{"compound": "iron chromium sulfide", "space_group": "No. 12", "system": "P = 6 GPa", "method": "AM05", "average DOS within approximately ±0.2 eV of the Fermi level [states/eV per atom]": 0.677}
{"compound": "niobium diphosphide", "space_group": "No. 12", "method": "BLYP", "mean atomic volume [A^3/atom]": 17}